Computed values

A substitutional cadmium impurity at the indium site in Na2InRhO4 (space group #10) (1 out of 4) was studied in N12, where its net spin moment of the cell equals 0.900 μB and its largest spin moment on one atom equals 0.151 μB. A substitutional cadmium impurity at the indium site (next to 4 As) in In3Ga4P3As4 (space group #160) (1 out of 9) was studied in BLYP (remark: doubtful), where its net spin moment of the cell equals 0.397 μB and its largest spin moment on one atom equals 0.032 μB.